First-principles data

According to DFT-r2SCAN, SrPd2Ga2(100) surface (P4/nmm) has a surface formation energy of 0.97 J/m².

At the DFT-r2SCAN level, Y2ZnO4(310) surface (Fd-3m) shows a surface formation energy of 1.03 J/m².

At the DFT-r2SCAN level, Nb4AlC3(10-11) surface (P63/mmc) shows a surface formation energy of 2.37 J/m².

At the DFT-r2SCAN level, Pd5In3(041) surface (Pbam) shows a surface formation energy of 1.12 J/m².

At the DFT-r2SCAN level, BaWN3(10-1) surface (P21/c) shows a surface formation energy of 0.88 J/m².

According to DFT-r2SCAN, Mn3Al2B2(150) surface (Cmmm) has a surface formation energy of 2.19 J/m².

According to r2SCAN+rVV10, α-silver antimony disulfide(111) surface (C2/c) has a surface formation energy of 0.44 J/m².

At the r2SCAN+rVV10 level, the (101) surface of Zn3Se2S (Cc) shows a surface formation energy of 0.60 J/m².

According to DFT-r2SCAN, HfCoGa5(112) surface (P4/mmm) (NSP calculation) has a surface formation energy of 1.05 J/m².

At the DFT-r2SCAN level, the (10-13) surface of hexagonal diamond Si (P63/mmc) shows a surface formation energy of 1.58 J/m². Measurements on Si (Fd-3m) find a surface energy of 1.23 J/m² ({111} implied).

According to DFT-r2SCAN, Li5YS4(11-1) surface (P2/m) has a surface formation energy of 0.44 J/m².

At the r2SCAN+U level, double perovskite strontium nickel molybdate(101) surface (I4/m) shows a surface formation energy of 1.19 J/m².

At the DFT-PBEsol level, CaAg2Ge2(112) surface (I4/mmm) shows a surface formation energy of 0.86 J/m².

At the DFT-r2SCAN level, Pd5B(110) surface (C2/m) shows a surface formation energy of 1.59 J/m².

At the DFT-r2SCAN level, a (551) slab of Cs2GeF6 (caesium hexafluorogermanate) (Fm-3m) shows a surface formation energy of 0.17 J/m².

At the DFT-r2SCAN level, a (110) slab of Sr2GaTaO6 (strontium gallium tantalate) (I4/m) shows a surface formation energy of 1.38 J/m².

According to r2SCAN+rVV10, Ba2GeTe2S2(101) surface (P21/m) has a surface formation energy of 0.42 J/m².

At the DFT-r2SCAN level, the (102) surface of YRh4Ge2 (Pnma) shows a surface formation energy of 1.75 J/m².

According to r2SCAN+rVV10, the (103) surface of CsKTe (P4/nmm) has a surface formation energy of 0.28 J/m².

At the DFT-r2SCAN level, ScAlSi(20-21) surface (P-62m) shows a surface formation energy of 1.24 J/m².

According to DFT-PBEsol, the (131) surface of HfCrB4 (Cmmm) has a surface formation energy of 2.74 J/m².

At the DFT-r2SCAN level, Cs3IO5(201) surface (P4/nmm) (remark: perhaps lowered by a distortion) shows a surface formation energy of 0.32 J/m².

According to DFT-r2SCAN, the (101) surface of GdIrSi3 (I4mm) has a surface formation energy of 1.41 J/m².

At the r2SCAN+rVV10 level, Li2BeI4(100) surface (I-42m) shows a surface formation energy of 0.23 J/m².